monoclinic SiO2 (C2, No. 5), substitutional aluminum on the silicon site (Al_Si) (site 2 of 4), 25% Al by PBE -> calculated max. energy gap near EF 5.365 eV, calculated HOMO-LUMO energy gap ΔEHL 0.000 eV; vs measured: undoped SiO2 (phase not stated): band gap = 9.0 eV (indirect)
cubic Sc3InN4 (scandium indium nitride) (Pm-3m, No. 221) by PET-MAD-S 1.6 (machine-learned potential) -> G_Hill 144.0 GPa, isotropic Young's modulus in the Voigt–Reuss–Hill (VRH) scheme 347.4 GPa, enthalpy of mixing ΔH_mix from the Fm-3m end members InN and ScN 31.32 meV atom⁻¹, Voigt-Reuss-Hill Poisson ratio ν_VRH 0.206, polycrystalline longitudinal sound velocity 8.453 km/s, aggregate shear-wave velocity VS 5.144 km/s